Simulation summary

[r2SCAN+rVV10 with HSE06 band edges] Hg2GeO4 [Fddd], O vacancy, equilibrated with the crystal's decomposition phases (remark: further charges may be stable): defect formation enthalpy with the Fermi energy at midgap = 0.82 eV